Relaxed structures from a DFT study of interstitial Li at the P core of the 30° Shockley partial in InP (F-43m)

They can include metastable forms and reference structures, such as a clean host or a free molecule. Learned potentials proposed many of the starting structures, and made any amorphous part.

The defect in the dipole's cell (In288LiP288, charge +1), relaxed in r2SCAN:
577
Lattice="22.3452 -20.4671 0.9988 21.172 20.4671 -0.9253 0 0 16.707" pbc="T T T"
P 13.006 9.804 -0.4
In 27.551 7.216 -0.256
P 27.512 9.773 -0.257
In 15.437 10.641 -0.269
In 29.907 10.639 -0.342
P 17.901 6.395 -0.22
P 25.143 6.372 -0.195
In 20.324 7.234 -0.188
P 20.287 9.786 -0.204
In 22.702 10.63 -0.201
P 15.467 13.198 -0.246
P 22.699 13.186 -0.162
In 17.892 14.047 -0.169
In 25.104 14.034 -0.198
In 17.991 3.848 -0.139
In 25.222 3.818 -0.135
P 17.964 16.603 -0.076
P 25.128 16.59 -0.115
In 20.386 17.471 -0.055
In 15.863 0.438 0.04
In 22.946 0.413 0.025
P 13.527 -0.485 0.136
In 27.999 -2.979 0.236
In 13.546 -3.045 0.292
P 30.53 -7.225 0.393
P 32.976 -3.738 0.369
In 11.175 -6.575 0.481
In 32.949 -6.316 0.485
P 11.225 -4.056 0.489
P 8.736 -7.285 0.619
In 6.342 -3.008 0.737
In 35.416 -2.924 0.85
P 6.391 -0.442 0.872
In 4.055 0.47 0.995
P 42.962 -0.439 1.101
In 40.567 0.426 1.168
P 4.408 3.004 1.249
P 35.62 -0.393 1.281
In 6.854 3.838 1.312
P 6.922 6.392 1.424
In 35.925 3.885 1.519
P 9.972 -0.64 1.631
P 35.969 6.436 1.557
In 9.355 7.215 1.625
P 11.896 2.921 1.729
P 33.52 3.127 1.69
In 31.146 7.283 1.702
P 31.129 9.831 1.729
In 11.793 10.685 1.67
P 14.247 6.391 1.771
P 28.762 6.384 1.827
P 16.655 9.792 1.827
In 26.313 10.624 1.839
In 14.302 3.839 1.867
In 28.828 3.824 1.888
P 21.528 6.377 1.907
In 16.675 7.238 1.858
In 23.941 7.224 1.894
P 23.904 9.779 1.884
In 19.078 10.637 1.883
P 19.092 13.193 1.921
P 26.304 13.181 1.875
In 21.506 14.046 1.936
P 31.263 -0.453 1.979
P 19.193 2.975 1.963
P 26.428 2.968 1.957
In 21.607 3.824 1.973
P 21.564 16.603 2.03
In 23.973 17.468 2
P 24.177 -0.443 2.11
In 12.241 0.403 2.136
In 19.353 0.425 2.135
In 26.579 0.414 2.071
P 16.95 -0.43 2.186
P 19.53 -17.482 2.3
In 21.935 -16.619 2.253
P 22.006 -14.061 2.337
In 24.419 -13.209 2.344
In 21.997 -6.395 2.339
P 21.931 -3.839 2.262
In 17.105 -2.987 2.297
In 24.346 -2.994 2.27
In 33.508 0.66 2.333
In 17.199 -13.196 2.397
P 24.445 -10.651 2.373
P 17.202 -10.641 2.423
In 19.61 -9.797 2.375
In 26.864 -9.805 2.419
P 19.585 -7.241 2.356
P 26.857 -7.248 2.386
In 14.753 -6.413 2.443
P 14.711 -3.853 2.402
P 29.233 -3.839 2.357
In 31.653 -2.949 2.394
In 29.278 -6.394 2.462
In 9.958 -3.11 2.472
P 31.728 -10.681 2.564
In 12.374 -9.827 2.564
P 12.357 -7.274 2.604
P 34.163 -7.212 2.602
In 7.531 -6.44 2.715
In 36.598 -6.393 2.83
P 7.557 -3.886 2.774
In 7.819 0.43 2.803
P 36.658 -3.836 2.921
In 39.104 -3.005 3.019
P 2.972 -0.439 3.1
P 39.371 -0.458 3.238
In 0.582 0.436 3.162
In 36.979 0.375 3.351
P 8.136 2.929 3.382
P 37.098 2.959 3.572
P 10.586 6.312 3.732
In 34.773 7.264 3.663
In 10.586 3.731 3.754
In 32.379 3.985 3.806
P 32.343 6.513 3.795
In 12.999 7.225 3.839
P 13.006 9.793 3.775
In 29.925 10.652 3.83
In 27.558 7.234 3.917
P 27.523 9.79 3.918
In 15.432 10.644 3.905
P 15.455 13.204 3.931
P 15.53 2.969 3.978
P 30.034 2.967 3.964
In 17.96 3.822 4.031
In 25.223 3.822 4.039
P 17.891 6.377 3.955
P 25.152 6.378 3.979
In 20.313 7.226 3.989
P 20.287 9.782 3.971
In 22.702 10.633 3.975
P 22.713 13.192 4.013
In 17.881 14.045 4.012
In 25.122 14.049 3.977
In 30.123 0.387 4.107
P 22.82 2.969 4.066
P 17.943 16.601 4.114
P 25.186 16.611 4.059
In 20.362 17.465 4.126
P 27.732 -0.452 4.198
P 20.585 -0.44 4.206
In 15.662 0.423 4.234
In 22.981 0.417 4.189
P 23.132 -17.474 4.339
In 25.55 -16.61 4.345
In 20.725 -2.993 4.345
In 18.316 -16.629 4.397
P 25.629 -14.055 4.436
In 20.794 -13.21 4.43
P 23.208 -7.244 4.435
In 18.38 -6.4 4.447
P 18.322 -3.844 4.376
P 25.565 -3.847 4.378
In 27.985 -2.994 4.42
P 13.224 -0.444 4.352
P 18.388 -14.065 4.473
In 28.051 -13.206 4.504
P 20.812 -10.65 4.462
P 28.091 -10.646 4.519
In 16.002 -9.808 4.523
In 23.226 -9.801 4.457
P 15.978 -7.255 4.512
In 25.628 -6.402 4.463
P 32.99 -3.726 4.543
In 13.475 -2.999 4.466
P 13.602 -10.659 4.619
In 30.518 -9.794 4.633
P 30.534 -7.222 4.57
In 11.113 -6.372 4.665
In 32.952 -6.307 4.661
P 11.059 -3.778 4.678
P 8.731 -7.26 4.794
In 6.427 -3.003 4.903
In 35.457 -2.967 5.021
P 6.73 -0.442 4.99
In 4.285 0.428 5.134
In 33.595 0.654 5.131
P 42.881 -0.443 5.291
In 40.491 0.429 5.372
P 4.447 2.981 5.416
P 35.841 -0.47 5.484
In 6.881 3.819 5.466
P 6.933 6.379 5.588
In 35.952 3.894 5.678
P 35.977 6.443 5.741
In 9.361 7.208 5.789
In 11.793 10.683 5.84
P 11.844 2.883 5.936
P 33.565 3.104 5.863
P 14.232 6.365 5.947
In 31.139 7.293 5.901
P 31.126 9.838 5.911
In 14.273 3.804 6.029
In 28.815 3.829 6.031
P 28.756 6.389 6
In 16.661 7.224 6.027
P 16.65 9.781 5.999
In 26.31 10.616 6.015
P 19.197 2.973 6.127
P 26.418 2.968 6.133
In 21.61 3.822 6.144
P 21.528 6.375 6.08
In 23.942 7.22 6.067
P 23.901 9.775 6.059
In 19.073 10.63 6.056
P 19.094 13.187 6.093
P 26.295 13.171 6.057
In 21.508 14.044 6.106
P 31.47 -0.381 6.182
P 21.571 16.602 6.193
In 23.979 17.476 6.156
P 16.973 -0.441 6.276
P 24.15 -0.447 6.302
In 19.37 0.423 6.266
In 26.541 0.415 6.272
In 21.92 -16.615 6.43
P 21.927 -3.841 6.448
In 17.106 -2.996 6.45
P 19.512 -17.48 6.476
P 21.999 -14.058 6.514
In 24.411 -13.198 6.52
P 24.446 -10.642 6.548
P 19.582 -7.239 6.541
In 21.994 -6.397 6.52
P 14.717 -3.874 6.517
P 29.26 -3.814 6.53
In 24.341 -2.997 6.452
In 12.088 0.388 6.531
In 17.206 -13.191 6.575
P 17.203 -10.636 6.611
In 19.611 -9.796 6.556
In 26.866 -9.795 6.597
P 26.866 -7.236 6.562
In 14.76 -6.43 6.597
In 29.29 -6.376 6.636
In 31.682 -2.904 6.57
P 31.73 -10.687 6.74
In 12.374 -9.834 6.7
P 12.36 -7.284 6.693
P 34.16 -7.214 6.778
In 7.522 -6.46 6.902
In 9.919 -3.122 6.899
In 36.595 -6.397 7.019
P 7.52 -3.911 6.994
P 36.646 -3.842 7.128
In 39.084 -2.991 7.208
P 3.002 -0.428 7.188
In 7.668 0.444 7.219
In 0.605 0.436 7.278
P 39.311 -0.44 7.462
In 36.918 0.454 7.606
P 8.09 2.961 7.589
P 9.917 -0.644 7.709
P 37.099 3.009 7.762
In 34.761 7.278 7.841
In 10.553 3.75 7.939
P 10.579 6.323 7.918
P 13.006 9.799 7.949
In 32.366 3.901 7.954
P 32.352 6.456 7.961
In 12.995 7.233 8.004
In 29.906 10.636 8.011
P 15.57 2.971 8.127
P 29.999 3 8.13
P 17.898 6.391 8.127
In 27.55 7.215 8.098
P 20.285 9.784 8.148
P 27.511 9.771 8.096
In 15.437 10.638 8.079
P 15.467 13.196 8.107
In 30.179 0.453 8.211
P 22.81 2.965 8.247
In 17.984 3.843 8.193
In 25.22 3.816 8.22
P 25.142 6.371 8.159
In 20.321 7.231 8.162
In 22.7 10.628 8.151
P 22.697 13.184 8.191
In 17.891 14.046 8.183
In 25.102 14.032 8.154
P 25.125 16.588 8.239
P 27.785 -0.435 8.344
P 17.964 16.602 8.277
In 20.386 17.47 8.298
P 13.536 -0.515 8.43
P 20.539 -0.436 8.39
In 15.866 0.437 8.378
In 22.946 0.412 8.377
P 23.137 -17.475 8.503
In 25.555 -16.612 8.5
In 20.707 -2.989 8.522
In 18.329 -16.619 8.583
P 25.63 -14.057 8.601
In 20.798 -13.206 8.611
P 20.819 -10.648 8.64
In 23.231 -9.799 8.636
P 23.216 -7.241 8.612
In 18.365 -6.396 8.626
In 25.634 -6.395 8.638
P 18.298 -3.837 8.555
P 25.578 -3.839 8.552
In 13.549 -3.072 8.624
In 27.999 -2.979 8.589
P 18.393 -14.059 8.654
In 28.054 -13.216 8.667
P 28.091 -10.654 8.692
In 15.984 -9.799 8.704
P 15.955 -7.239 8.698
P 30.529 -7.225 8.746
P 32.976 -3.738 8.723
P 13.574 -10.631 8.799
In 30.514 -9.795 8.804
In 11.174 -6.583 8.831
In 32.948 -6.316 8.838
P 11.222 -4.063 8.834
P 8.734 -7.288 8.971
In 6.339 -3.013 9.088
In 35.416 -2.924 9.204
P 6.386 -0.446 9.218
In 4.051 0.469 9.346
P 42.963 -0.44 9.455
In 40.567 0.425 9.522
P 35.62 -0.393 9.635
P 4.402 3.003 9.602
In 6.844 3.842 9.654
P 6.917 6.395 9.776
In 35.926 3.885 9.873
P 35.969 6.437 9.912
P 9.932 -0.665 9.951
P 33.521 3.127 10.044
In 9.347 7.223 9.966
In 11.794 10.682 10.019
P 11.926 2.884 10.118
P 14.248 6.408 10.116
In 31.146 7.284 10.056
P 31.129 9.832 10.083
In 28.827 3.824 10.242
In 14.341 3.871 10.152
P 28.762 6.385 10.181
In 16.682 7.242 10.203
In 23.939 7.221 10.248
P 16.656 9.794 10.18
P 23.902 9.777 10.237
In 19.079 10.638 10.235
In 26.311 10.621 10.192
P 26.301 13.178 10.228
P 31.263 -0.453 10.333
P 19.18 2.971 10.308
P 26.427 2.968 10.312
In 21.601 3.822 10.325
P 21.524 6.375 10.259
P 19.092 13.194 10.275
In 21.506 14.045 10.29
In 12.211 0.299 10.396
In 26.579 0.414 10.425
P 21.564 16.603 10.383
In 23.973 17.467 10.354
P 16.956 -0.435 10.523
P 24.177 -0.443 10.462
In 19.362 0.422 10.484
In 21.934 -16.619 10.605
P 21.931 -3.839 10.615
In 17.11 -2.994 10.648
In 24.346 -2.994 10.624
P 19.53 -17.483 10.653
P 22.005 -14.061 10.69
In 24.418 -13.209 10.696
P 24.445 -10.651 10.726
In 19.61 -9.797 10.729
P 19.585 -7.24 10.71
P 26.857 -7.247 10.739
In 21.997 -6.395 10.692
P 29.233 -3.838 10.71
In 31.653 -2.949 10.748
In 33.508 0.661 10.687
In 17.199 -13.195 10.751
P 17.202 -10.639 10.779
In 26.863 -9.804 10.771
In 14.752 -6.412 10.799
In 29.278 -6.393 10.814
P 14.709 -3.846 10.752
In 9.95 -3.13 10.816
P 31.726 -10.676 10.916
In 12.374 -9.825 10.919
P 12.356 -7.27 10.959
P 34.163 -7.214 10.955
In 7.527 -6.446 11.068
P 7.549 -3.892 11.127
In 36.598 -6.393 11.182
In 7.801 0.427 11.153
P 36.658 -3.837 11.274
In 39.105 -3.006 11.372
P 2.973 -0.44 11.455
In 0.583 0.436 11.516
P 39.371 -0.458 11.592
In 36.98 0.375 11.704
P 8.112 2.928 11.733
P 37.099 2.959 11.925
In 34.773 7.266 12.017
In 10.529 3.769 12.089
P 10.581 6.332 12.081
P 32.344 6.515 12.148
P 13.006 9.795 12.129
In 32.38 3.986 12.159
In 13.001 7.228 12.19
In 29.926 10.656 12.184
P 15.518 2.979 12.346
P 30.035 2.967 12.318
P 17.885 6.379 12.31
P 25.152 6.379 12.333
In 20.314 7.225 12.342
In 27.558 7.235 12.27
P 20.286 9.781 12.325
P 27.525 9.792 12.271
In 15.434 10.646 12.258
In 22.702 10.632 12.329
P 15.455 13.205 12.284
In 25.122 14.048 12.331
Li 13.149 2.131 12.373
P 22.815 2.969 12.419
In 17.99 3.832 12.389
In 25.221 3.822 12.392
P 22.713 13.192 12.367
In 17.881 14.046 12.365
P 25.187 16.611 12.414
In 22.983 0.417 12.542
In 30.123 0.388 12.461
P 17.943 16.602 12.467
In 20.362 17.465 12.48
P 27.732 -0.452 12.551
P 20.586 -0.441 12.56
In 15.72 0.395 12.591
P 23.13 -17.474 12.692
In 25.546 -16.609 12.698
P 18.322 -3.844 12.731
P 25.565 -3.847 12.732
In 20.727 -2.995 12.699
P 13.216 -0.418 12.703
In 18.317 -16.629 12.75
P 18.389 -14.066 12.827
P 25.627 -14.054 12.79
In 20.795 -13.21 12.784
P 20.813 -10.65 12.816
In 23.226 -9.801 12.811
P 23.209 -7.244 12.789
In 18.381 -6.402 12.801
In 25.628 -6.402 12.816
In 13.478 -3.009 12.822
In 27.985 -2.994 12.773
In 28.046 -13.202 12.856
P 28.09 -10.643 12.872
In 16.001 -9.804 12.878
P 15.976 -7.248 12.869
P 30.533 -7.219 12.923
P 32.99 -3.727 12.897
P 13.602 -10.656 12.974
In 30.515 -9.789 12.985
In 11.115 -6.363 13.02
In 32.953 -6.307 13.014
P 11.056 -3.759 13.032
P 8.733 -7.254 13.148
In 6.427 -3.004 13.259
P 6.734 -0.442 13.35
In 35.457 -2.967 13.374
In 4.285 0.427 13.49
In 33.595 0.654 13.485
P 42.882 -0.443 13.646
In 40.491 0.429 13.726
P 35.841 -0.47 13.837
P 4.442 2.982 13.77
In 6.87 3.827 13.826
P 6.929 6.385 13.94
In 35.953 3.894 14.031
P 35.977 6.443 14.094
In 9.354 7.218 14.147
P 33.565 3.105 14.216
In 11.793 10.684 14.196
P 11.848 2.917 14.308
P 14.237 6.401 14.311
In 31.139 7.296 14.254
P 31.127 9.841 14.265
In 28.816 3.83 14.384
P 21.528 6.376 14.435
P 28.756 6.39 14.353
In 16.676 7.239 14.391
In 23.942 7.221 14.421
P 16.653 9.791 14.354
P 23.902 9.776 14.413
In 19.078 10.635 14.412
In 26.311 10.618 14.369
P 19.096 13.19 14.446
P 26.297 13.174 14.411
P 31.471 -0.381 14.535
P 19.192 2.972 14.491
P 26.418 2.969 14.485
In 21.611 3.823 14.5
In 14.325 3.867 14.475
In 21.51 14.046 14.461
P 21.572 16.604 14.547
In 23.98 17.477 14.511
P 16.982 -0.445 14.649
In 19.38 0.421 14.624
In 26.541 0.415 14.626
P 24.149 -0.447 14.656
P 19.513 -17.48 14.83
In 21.92 -16.615 14.785
P 21.928 -3.841 14.802
In 17.111 -3.003 14.808
In 24.342 -2.997 14.806
P 22 -14.058 14.867
In 17.207 -13.191 14.928
In 24.411 -13.198 14.875
P 24.446 -10.641 14.902
In 19.612 -9.796 14.91
P 19.583 -7.239 14.895
P 26.867 -7.235 14.916
In 21.996 -6.397 14.874
P 14.712 -3.854 14.885
P 29.26 -3.814 14.884
In 31.682 -2.904 14.923
In 12.077 0.396 14.948
P 17.204 -10.636 14.963
In 26.866 -9.794 14.952
P 12.359 -7.276 15.048
In 14.757 -6.418 14.954
In 29.29 -6.375 14.991
P 31.729 -10.68 15.092
In 12.374 -9.829 15.054
P 34.161 -7.213 15.131
In 7.525 -6.456 15.258
P 7.525 -3.906 15.349
In 9.922 -3.111 15.266
In 36.595 -6.396 15.373
P 36.646 -3.841 15.482
P 3.004 -0.428 15.544
In 39.084 -2.991 15.562
In 0.607 0.437 15.632
In 7.67 0.449 15.582
P 39.311 -0.44 15.816
P 8.09 2.967 15.936
In 36.918 0.454 15.959
P 9.917 -0.635 16.096
P 37.099 3.009 16.115
In 34.761 7.278 16.193
In 10.537 3.765 16.343
In 32.365 3.902 16.307
P 10.577 6.334 16.264
P 32.352 6.457 16.314
In 12.995 7.239 16.383
P 15.578 2.978 16.535
P 29.999 3.001 16.482
In 30.179 0.453 16.564
P 22.813 2.966 16.6
P 20.539 -0.435 16.75
P 27.785 -0.435 16.697
P 23.137 -17.475 16.857
In 18.329 -16.619 16.937
In 25.555 -16.612 16.857
P 18.299 -3.837 16.914
P 25.579 -3.839 16.906
In 20.708 -2.989 16.877
P 18.393 -14.059 17.006
P 25.631 -14.056 16.955
In 20.799 -13.206 16.965
In 28.055 -13.216 17.026
P 28.091 -10.654 17.046
P 20.819 -10.648 16.993
In 23.231 -9.799 16.99
P 15.956 -7.239 17.049
P 23.217 -7.241 16.965
In 18.366 -6.396 16.981
In 25.635 -6.395 16.992
In 15.985 -9.799 17.055
P 13.574 -10.63 17.15
In 30.515 -9.796 17.162
